## ScPt<sub>2</sub>Zn<sub>3</sub> in P6/mmm, +1% biaxial (0001) strain at constant perpendicular cell length
PET-MAD-S 1.6 (machine-learned potential) results
E(ε) − E(0): 2.652 meV/atom
mean in-plane stress σ<sub>∥</sub> (positive = tensile): 2.577 GPa

## BaPdO<sub>3</sub> in P6<sub>3</sub>mc, under uniaxial strain of +1.2% in the [11-20] direction
PET-OMat-S (machine-learned potential) results
E(ε) − E(0): 0.637 meV/atom
uniaxial stress (tension positive): 1.057 GPa

## fergusonite LaNbO<sub>4</sub>, +2.4% biaxial (001) strain at constant perpendicular cell length
GGA-PBEsol results
E(ε) − E(0): 11.18 meV/atom
mean in-plane stress σ<sub>∥</sub> (positive = tensile): 5.027 GPa

## Cs<sub>2</sub>RbRhCl<sub>6</sub> in Fm-3m, sheared by +1.5% between the [110] and [001] axes
WC results
E(ε) − E(0): 0.032 meV/atom
shear stress: 0.033 GPa

## LaCoPoO6 in P312, +1.5% biaxial strain in the (0001) plane
r²SCAN results
E(ε) − E(0): 4.973 meV/atom
mean in-plane stress σ<sub>∥</sub> (positive = tensile): 3.874 GPa

## post-perovskite MgGeO3 in Cmcm, +2% biaxial strain in the (010) plane
SCAN results
E(ε) − E(0): 9.989 meV/atom
mean in-plane stress σ<sub>∥</sub> (positive = tensile): 9.053 GPa

## chalcopyrite ZnGeP2 in I-42d, +1.12% shear strain between [100] and [001]
r²SCAN results
E(ε) − E(0): 0.554 meV/atom
shear stress: 0.797 GPa

## HfSiC<sub>2</sub> in Pmc2<sub>1</sub>, (001)-plane biaxial strain: -3.6%
AM05 results
E(ε) − E(0): 33.71 meV/atom
mean in-plane stress σ<sub>∥</sub> (positive = tensile): -10.87 GPa